When Fe5CoGe2 (Pn-3m) is calculated with r²SCAN, the shear modulus is 57 GPa and the Young's modulus is 153 GPa.
We ran r²SCAN on PbF2 (P-62m) and found that its energy of formation is -2.54 eV/atom. Experiment gives PbF2 (orthorhombic, Pnma) a formation enthalpy of -664 kJ/mol.
We ran r²SCAN on Th2FeC2 (I4/mmm) and found that its computed band gap is 0.00 eV.
We ran r²SCAN on the Ba4Bi2Te (112) surface (I-42d) and found that its surface energy is 0.48 J/m2.
When MnAlB4 (P6/mmm) is calculated with r²SCAN, the net moment is 0.00 μB/atom.
When Y2Pt3Si (P63/mmc) is calculated with r²SCAN, the energy of formation is -1.10 eV/atom.
When Mn3Ru4Ir9 (R-3m) is calculated with r²SCAN, the gain of a spin spiral over the lowest collinear order is 0.0 meV per magnetic atom, the twist of the spin spiral is 0 ° per nm and the angle from collinear of the spiral's nearest spins that turn is 0.00 °.
We ran r²SCAN on Be4SiP4 (P63mc) and found that its volume is 14.7 Å³/atom.
When Ca2Sc2O5 (Cmcm) is calculated with r²SCAN, the volume is 12.4 Å³/atom.
When Ba2CrRuO6 (P-6m2) is calculated with r²SCAN, the largest atomic moment is 2.08 μB and the magnetisation is 0.00 T.
We ran r²SCAN on MnPtCu (Pmmm) and found that its computed band gap is 0.00 eV.
When Co7Ni (Fm-3m) is calculated with r²SCAN, the net moment is 1.72 μB/atom.
When the Ti2W10Re3Mn (21-31) surface (R-3m) is calculated with r²SCAN, the surface energy is 3.60 J/m2.
We ran r2SCAN+rVV10 on RuIrO5 (Pmn21) and found that its energy of formation is -0.95 eV/atom.
When CoRhZrTe6 (P-31m) is calculated with r2SCAN+rVV10, the net moment is 0.00 μB/atom.
We ran r²SCAN on SnSi6 (P-1) and found that its volume is 21.9 Å³/atom.